{"formula": "AsClTi", "sg": "P3m1", "case": "biaxial ε_∥ = +2%, (0001) plane", "xc": "optB88-vdW", "calculated bandgap energy [eV]": 0.93}
{"formula": "BiSbSe3", "sg": "R3m", "xc": "DFT (LDA)", "remark": "doubtful: the gap is so narrow that the bands may be crossed or inverted", "calculated bandgap energy [eV]": 0.07}
{"formula": "CdSeO4", "sg": "Cmcm", "xc": "hybrid DFT (HSE06)", "calculated bandgap energy [eV]": 3.61}
{"formula": "Al3C2Si", "sg": "P63/mmc", "xc": "DFT-PBEsol", "calculated bandgap energy [eV]": 0.00}